We ran DFT (PBE) on Hg2B2O5 (P-1) (in the unit cell of Cd2B2O5) and found that its calculated energy gap is 2.13 eV. We ran PW91 on Nb4HfN5 (I4/mmm) (at 3 gigapascals) and found that its calculated energy gap is 0.00 eV. When WSnO5 (Pm) is calculated with HSE06@PBE, the calculated energy gap is 2.33 eV. When Ge2SeTe (R-3m) is calculated with DFT (PBE), the calculated energy gap is 0.16 eV.